Within DFT (PBE), orthorhombic ordered In₀.₅Al₀.₅N (#31) is found to have a lattice constant a of 3.323 Å, a lattice constant b of 5.899 Å and a lattice constant c of 5.337 Å.